First-principles data

DFT-r2SCAN run on AlB2-type CrB2 [No. 191] finished: reflectance (450 nm) = 49 %, reflectance (550 nm) = 52 %, reflectance (633 nm) = 55 %, reflectance (650 nm) = 55 %
DFT-r2SCAN run on SrCa2B18 (strontium calcium boride) [No. 123] finished: reflectance (450 nm) = 35 %, reflectance (550 nm) = 30 %, reflectance (633 nm) = 28 %, reflectance (650 nm) = 28 %
DFT-r2SCAN run on IrIn6 intermetallic [No. 123] finished: reflectance (450 nm) = 72 %, reflectance (550 nm) = 74 %, reflectance (633 nm) = 76 %, reflectance (650 nm) = 76 %
r²SCAN+rVV10 run on Pt2GeBi3 [Pm] finished: reflectance (450 nm) = 63 %, reflectance (550 nm) = 62 %, reflectance (633 nm) = 60 %, reflectance (650 nm) = 61 %
DFT-r2SCAN run on LaCuZn3 [P63/mmc] finished: reflectance (450 nm) = 59 %, reflectance (550 nm) = 59 %, reflectance (633 nm) = 63 %, reflectance (650 nm) = 65 %
DFT-r2SCAN run on LaPdAuSi2 (lanthanum palladium gold silicide) [No. 119] finished: reflectance (450 nm) = 47 %, reflectance (550 nm) = 46 %, reflectance (633 nm) = 48 %, reflectance (650 nm) = 48 %
r²SCAN+rVV10 run on Hf4PTe5 [No. 12] finished: reflectance (450 nm) = 37 %, reflectance (550 nm) = 46 %, reflectance (633 nm) = 49 %, reflectance (650 nm) = 50 %
DFT-r2SCAN run on Y5Ga2Sn2 [Cmce] finished: reflectance (450 nm) = 37 %, reflectance (550 nm) = 41 %, reflectance (633 nm) = 50 %, reflectance (650 nm) = 51 %
DFT-r2SCAN run on SrIrGe (strontium iridium germanide) [No. 187] finished: reflectance (450 nm) = 50 %, reflectance (550 nm) = 51 %, reflectance (633 nm) = 52 %, reflectance (650 nm) = 52 %
DFT-r2SCAN run on Cu9Ga2Ge (copper gallium germanide) [No. 123] finished: reflectance (450 nm) = 55 %, reflectance (550 nm) = 75 %, reflectance (633 nm) = 80 %, reflectance (650 nm) = 80 %
DFT-r2SCAN run on LaAgZnGe2 (lanthanum silver zinc germanide) [No. 119] finished: reflectance (450 nm) = 53 %, reflectance (550 nm) = 50 %, reflectance (633 nm) = 48 %, reflectance (650 nm) = 49 %
DFT-r2SCAN run on Sc4SnGeC2 [P-6m2] finished: reflectance (450 nm) = 45 %, reflectance (550 nm) = 55 %, reflectance (633 nm) = 57 %, reflectance (650 nm) = 56 %
DFT-r2SCAN run on Rh2HfIn [Fm-3m] finished: reflectance (450 nm) = 44 %, reflectance (550 nm) = 36 %, reflectance (633 nm) = 46 %, reflectance (650 nm) = 47 %
DFT-r2SCAN run on Ba2Ag4Sn5 intermetallic [No. 71] finished: reflectance (450 nm) = 58 %, reflectance (550 nm) = 60 %, reflectance (633 nm) = 61 %, reflectance (650 nm) = 62 %
DFT-r2SCAN run on Sc4HfGa5 [P4/mmm] finished: reflectance (450 nm) = 50 %, reflectance (550 nm) = 50 %, reflectance (633 nm) = 48 %, reflectance (650 nm) = 48 %
DFT-r2SCAN run on Heusler Ru2TaGa finished: reflectance (450 nm) = 50 %, reflectance (550 nm) = 52 %, reflectance (633 nm) = 51 %, reflectance (650 nm) = 51 %